First-principles data

formula & space group & functional & formation energy per atom [eV/atom] \\
\hline
SmAgTe2 & P21/c & r2SCAN+rVV10 & -1.1 \\
Nb16Co15Ge16 & #25 & r2SCAN & -0.5 \\